The reaction O-H* + SiMe3(NEt2) → O-SiMe2(NEt2)* + CH4 (first ligand exchange) on amorphous SiO2 with 4.1 OH per nm² (1.45 nm² cell) was studied in HSE06-D3(BJ)//r2SCAN+rVV10 (remark: r2SCAN+rVV10 missed its lab check on barriers; one patch of a glass that a learned potential made), where its activation barrier (from the adsorbed state) equals 1.55 eV, its transition-state energy (relative to the separated reactants) equals 0.43 eV, its reverse barrier (from the adsorbed products) equals 2.39 eV and its overall barrier (largest rise from any state to a later one, desorption included) equals 1.55 eV.